## cubic Y2O3 (Ia-3), He migration by the interstitial mechanism, path: the lowest for long-range travel, charge 0
PBEsol results
remark: not checked against measurements
lowest eigenvalue of the saddle-point elastic dipole tensor relative to the orientation-averaged ground state (positive for lattice expansion): -0.1 eV
middle eigenvalue of ΔP = P_saddle − ⟨P_ground state⟩, with ⟨ ⟩ the average over orientations (positive for lattice expansion): 1.9 eV
max. principal value of the migration dipole tensor, transition state minus orientational average of the ground state (> 0 for expansion): 4.0 eV

## ZrSiO4 (I41/amd), K migration by the interstitial mechanism, path: the lowest for long-range travel along one line, charge +1
r²SCAN results
remark: not checked against measurements
lowest eigenvalue of the saddle-point elastic dipole tensor relative to the orientation-averaged ground state (positive for lattice expansion): -2.1 eV
middle eigenvalue of ΔP = P_saddle − ⟨P_ground state⟩, with ⟨ ⟩ the average over orientations (positive for lattice expansion): 1.1 eV
max. principal value of the migration dipole tensor, transition state minus orientational average of the ground state (> 0 for expansion): 3.7 eV

## corundum (Al2O3), Au diffusing interstitially, path: the lowest for long-range travel, charge +1
r²SCAN results
remark: not checked against measurements
lowest eigenvalue of the saddle-point elastic dipole tensor relative to the orientation-averaged ground state (positive for lattice expansion): -10.1 eV
middle eigenvalue of ΔP = P_saddle − ⟨P_ground state⟩, with ⟨ ⟩ the average over orientations (positive for lattice expansion): -1.0 eV
max. principal value of the migration dipole tensor, transition state minus orientational average of the ground state (> 0 for expansion): 10.7 eV

## 3C-SiC (#216), vacancy-mediated Se diffusion on the Si sublattice, path: the lowest for long-range travel, charge +1
r²SCAN results
remark: not checked against measurements
lowest eigenvalue of the saddle-point elastic dipole tensor relative to the orientation-averaged ground state (positive for lattice expansion): 2.6 eV
middle eigenvalue of ΔP = P_saddle − ⟨P_ground state⟩, with ⟨ ⟩ the average over orientations (positive for lattice expansion): 17.9 eV
max. principal value of the migration dipole tensor, transition state minus orientational average of the ground state (> 0 for expansion): 23.4 eV

## rutile GeO2 (#136), vanadium diffusing interstitially, path: the lowest for long-range travel along one line, charge +2
PBEsol results
remark: the supercell may bias an open shell's anisotropy; not checked against measurements
lowest eigenvalue of the saddle-point elastic dipole tensor relative to the orientation-averaged ground state (positive for lattice expansion): 7.0 eV
middle eigenvalue of ΔP = P_saddle − ⟨P_ground state⟩, with ⟨ ⟩ the average over orientations (positive for lattice expansion): 8.2 eV
max. principal value of the migration dipole tensor, transition state minus orientational average of the ground state (> 0 for expansion): 12.1 eV

## cubic BN (#216), Mn diffusing interstitially, path: the lowest for long-range travel, charge +2
PBEsol results
remark: a change of spin could lower the barrier; a rival form or path lies close; not checked against measurements
lowest eigenvalue of the saddle-point elastic dipole tensor relative to the orientation-averaged ground state (positive for lattice expansion): -17.2 eV
middle eigenvalue of ΔP = P_saddle − ⟨P_ground state⟩, with ⟨ ⟩ the average over orientations (positive for lattice expansion): 9.1 eV
max. principal value of the migration dipole tensor, transition state minus orientational average of the ground state (> 0 for expansion): 17.6 eV

## anatase TiO2, S diffusing interstitially, path: the lowest for long-range travel, charge +2
PBEsol results
remark: not checked against measurements
lowest eigenvalue of the saddle-point elastic dipole tensor relative to the orientation-averaged ground state (positive for lattice expansion): -2.4 eV
middle eigenvalue of ΔP = P_saddle − ⟨P_ground state⟩, with ⟨ ⟩ the average over orientations (positive for lattice expansion): 2.4 eV
max. principal value of the migration dipole tensor, transition state minus orientational average of the ground state (> 0 for expansion): 5.8 eV

## zinc-blende GaP (#216), vacancy-mediated Sc diffusion on the Ga sublattice, path: the lowest for long-range travel, charge -3
PBEsol results
remark: a rival form or path lies close; not checked against measurements
lowest eigenvalue of the saddle-point elastic dipole tensor relative to the orientation-averaged ground state (positive for lattice expansion): -5.7 eV
middle eigenvalue of ΔP = P_saddle − ⟨P_ground state⟩, with ⟨ ⟩ the average over orientations (positive for lattice expansion): 0.9 eV
max. principal value of the migration dipole tensor, transition state minus orientational average of the ground state (> 0 for expansion): 3.6 eV